DFT results

AsPTe3 (space group P2/m) by PET-MAD-S 1.6+D3(BJ) (machine-learned potential) => bulk modulus 36 GPa
NiPtIrHf (space group Pmmm) by PBEsol => E_f -0.80 eV per atom
Ta2W4Nb (space group R-3m) by optPBE-vdW => E_f -0.08 eV per atom
ZnLuAsO (space group R-3m) by HISS => theoretical band gap 1.39 eV